Simulation summary

Calculations on rock-salt VO [Fm-3m] with DFT (r2SCAN) yield a calculated direct band gap of 1.92 eV. Calculations on Rb3Ta2AsS11 [No. 9] (structure relaxed with r2SCAN+rVV10) with r²SCAN0 yield a calculated direct band gap of 3.73 eV. Measurements on Rb3Ta2AsS11 (Cc) find an optical gap of 2.21 eV (powder, electronic absorption spectroscopy). Calculations on Fe2Ge3 [No. 116] with AM05 yield a calculated direct band gap of 0.09 eV. Calculations on vacancy-ordered double perovskite Rb2TeBr6 (structure relaxed with r2SCAN+rVV10) with HSE06 with spin-orbit coupling yield a calculated direct band gap of 2.64 eV.